Computed values

Q: What does HSE give for BaCu₃F₉ in Amm2?
A: The calculated smallest valence-to-conduction band separation at the same k-point is 1.17 eV.

Task: estimate the r2SCAN+rVV10 result for AsN₂H₆ in P1̄.
Answer: calculated smallest valence-to-conduction band separation at the same k-point 0.36 eV

Task: estimate the r²SCAN result for KCo₂Cr₃S₈ in C2/m.
Answer: calculated smallest valence-to-conduction band separation at the same k-point 1.09 eV

Q: What does HSE give for Li₂Ba₂US₅ in C2/m?
A: The calculated smallest valence-to-conduction band separation at the same k-point is 2.36 eV.